Computed values

ZrSc2Al9 (P-3m1); DFT-PBEsol (remark: doubtful); enthalpy of mixing ΔH$_{mix}$ from the Pm$\bar{3}$m end members ScAl$_3$ and ZrAl$_3$ -2.753 meV per atom